Computed values

According to LDA, a sheet of AgBiCl4 (remark: doubtful) has a hole mass (harmonic mean over directions) of 1.285 m_e.
At the PBEsol level, orthorhombic ordered Sn0.25Ge0.75O2 (space group Cmmm, No. 65) (uniaxial strain ∥ [010]: +2.4%, transverse dimensions constant) shows a hole mass (harmonic mean over directions) of 1.395 m_e, an energy relative to the unstrained cell of 7.388 meV/atom and a uniaxial stress, positive in tension of 9.766 GPa.
At the PBE level, tetragonal RbTcO4 (space group I4_1/a, No. 88) (pressure: 3 GPa) (remark: doubtful) shows a hole mass (harmonic mean over directions) of 5.597 m_e.
According to rVV10, tetragonal ScInAl2N4 (space group P-42m, No. 111) (remark: doubtful) has a hole mass (harmonic mean over directions) of 1.714 m_e.
According to PBEsol, hexagonal RbSr2AsI2 (space group P-6m2, No. 187) has a hole mass (harmonic mean over directions) of 0.765 m_e, a shear modulus (Hill average) of 13.12 GPa, a Young's modulus (Hill average) of 33.14 GPa, an elastic constant C11 of 39.36 GPa and an elastic constant C12 of 18.21 GPa.
At the r²SCAN level, half-Heusler ScNiSb (space group F-43m, No. 216) shows a hole mass (harmonic mean over directions) of 0.310 m_e, a shear modulus (Hill average) of 73.23 GPa, a Young's modulus (Hill average) of 180.7 GPa, an elastic constant C11 of 217.0 GPa and an elastic constant C12 of 61.38 GPa.
According to r2SCAN+rVV10, K2CdF2Br2 (space group P4/mmm) (on the lattice of K2CdF2I2) has a hole mass (harmonic mean over directions) of 1.342 m_e.
At the r²SCAN level, rhombohedral Al2Se3 (space group R3, No. 146) (+2.25% equibiaxial strain in (0001), other strain components zero) shows a hole mass (harmonic mean over directions) of 1.465 m_e, an energy relative to the unstrained cell of 8.092 meV/atom and a mean in-plane stress, positive in tension of 2.208 GPa.
According to PBEsol, triclinic SnSiGe2O8 (space group P-1, No. 2) has a hole mass (harmonic mean over directions) of 1.430 m_e.
At the PBE level, trirutile-type MgTa2O6 (uniaxial strain ε = +0.8% along [001]) shows a hole mass (harmonic mean over directions) of 1.823 m_e.
According to LDA, rhombohedral KLaO2 (space group R-3m, No. 166) (+1.2% (10-10) biaxial strain) has a hole mass (harmonic mean over directions) of 1.534 m_e, an energy relative to the unstrained cell of 2.095 meV/atom and a mean in-plane stress, positive in tension of 1.705 GPa.
At the LDA level, In2ScAlN4 (space group P3m1) shows a hole mass (harmonic mean over directions) of 0.561 m_e.
According to BLYP, GeSiO4 (space group P321) (at 9 GPa) has a hole mass (harmonic mean over directions) of 1.843 m_e.
According to PBE, rhombohedral BiScO3 (space group R3c, No. 161) (-1.5% (0001) biaxial strain) (remark: doubtful) has a hole mass (harmonic mean over directions) of 2.207 m_e.
According to GLLB-SC, monoclinic Mg3ZnCd2S3Se3 (space group Cm, No. 8) (uniaxial strain ε = +3% along [010]) has a hole mass (harmonic mean over directions) of 0.523 m_e.
According to PBEsol, CdInAlO4 (space group R3m) (-1% uniaxial strain along [11-20]) (remark: doubtful: the differences between the cells may be largely numerical noise or rounding) has a hole mass (harmonic mean over directions) of 2.542 m_e.
According to PBE, cubic Hf3N4 (+1% (111) biaxial strain) has a hole mass (harmonic mean over directions) of 0.513 m_e and a mean in-plane stress, positive in tension of 3.495 GPa.
According to r²SCAN, vacancy-ordered double perovskite Cs2SnCl6 (space group Fm-3m, No. 225) (remark: doubtful) has a hole mass (harmonic mean over directions) of 1.921 m_e.
According to rev-vdW-DF2, monoclinic CrMoO6 (space group P2_1/m, No. 11) has a hole mass (harmonic mean over directions) of 1.957 m_e.
According to PBE, β-quartz SiO2 (-1.6% (0001) biaxial strain) (remark: doubtful) has a hole mass (harmonic mean over directions) of 2.229 m_e.
According to PBE+D3(BJ), monoclinic ordered Hf0.5Zr0.5S2 (space group P2/m, No. 10) has a hole mass (harmonic mean over directions) of 0.636 m_e.
According to r²SCAN, monoclinic LaTaO4 (space group P2/c, No. 13) (uniaxial strain ε = -1% along [001]) has a hole mass (harmonic mean over directions) of 1.844 m_e, an energy relative to the unstrained cell of 0.811 meV/atom and a uniaxial stress, positive in tension of -1.857 GPa.
According to LDA, hexagonal K3Sb (space group P6_3/mmc, No. 194) (remark: doubtful) has a hole mass (harmonic mean over directions) of 1.255 m_e.
According to PBE+D3, orthorhombic AlB3N4 (space group Imm2, No. 44) (pressure: 3 GPa) (remark: doubtful) has a hole mass (harmonic mean over directions) of 1.193 m_e.
At the PBEsol level, trigonal TiO2 (space group P3_221, No. 154) (-1.5% (0001) biaxial strain) (remark: doubtful) shows a hole mass (harmonic mean over directions) of 1.682 m_e. Measurements on unstrained TiO2 (anatase, I41/amd) find a hole mass of 0.8 m_e.
According to LDA, monoclinic ordered Sn0.5Ge0.5O (space group Cm, No. 8) has a hole mass (harmonic mean over directions) of 1.042 m_e.
At the mBJ level, hexagonal CO2 (space group P6_222, No. 180) (remark: doubtful) shows a hole mass (harmonic mean over directions) of 2.323 m_e.
According to r²SCAN, orthorhombic CaSrTi2O6 (space group Pmm2, No. 25) (-1% (001) biaxial strain) (remark: doubtful) has a hole mass (harmonic mean over directions) of 1.272 m_e.
At the PBE+U level, monoclinic Cu2InScO4 (space group P2/m, No. 10) (cell parameters taken from Cu2InAlO4) (remark: doubtful) shows a hole mass (harmonic mean over directions) of 2.815 m_e.
According to PBEsol, monoclinic Ti2SnO6 (space group C2, No. 5) (+1% (001) biaxial strain) (remark: doubtful) has a hole mass (harmonic mean over directions) of 4.588 m_e.
According to PBE, orthorhombic GaAl6PAs6 (space group Imm2, No. 44) has a hole mass (harmonic mean over directions) of 0.251 m_e.
At the PBE level, trigonal LaScF6 (space group P-3m1, No. 164) (remark: doubtful) shows a hole mass (harmonic mean over directions) of 1.671 m_e.